First-principles data

1. 2H-MoTe₂:Br (P63/mmc, 6.25% Te-site substitution, [Br] = 1.6×10²¹ cm⁻³), bulk van der Waals crystal, ordered neutral dopants, lattice fixed at undoped-host r2SCAN+rVV10 values, m (Cs) site, without spin-orbit coupling: LAK on r2SCAN+rVV10 geometries (remark: not checked against measurements; another form is close in energy, and other methods may prefer it; one dopant per cell can't show mixed charge states) no. of free carriers per dopant (host conduction or valence band) 0.00
2. bixbyite In2O3 (space group Ia-3), Co on In's site, on the In site with 6 O neighbours at a mean 2.18 Å, net spin 4 μB at charge 0 and 3 μB at charge -1: DD-r2SCAN mass-weighted atomic displacement between the relaxed 0 and -1 charge states 1.61 amu^½ Å, maximum atomic displacement between charge states 0 and -1 0.17 Å